Computed values

Ca6ZnAl(1 0 0) in I4/mmm, film 5.3 angstroms in thickness | PBEsol (remark: doubtful) | density of states within about 0.2 eV of the Fermi level: 0.924 states/eV per atom